TiSiC2 [P3m1], neutral C vacancy (next to 3 Si and 1 Ti), 36-atom cell
functional: DFT (PBE)
remark: doubtful: the moment doesn't fit the electron count, so bands are partly filled on this k-mesh
calculated largest Eg near the Fermi energy: 0.335 eV
calculated HOMO-LUMO gap: 0.000 eV

Al2In5P6As [Imm2], Sn incorporated on the In sublattice (site 3 of 5), dopant: Sn, 20%
functional: DFT (PBE)
calculated largest Eg near the Fermi energy: 0.255 eV
calculated HOMO-LUMO gap: 0.000 eV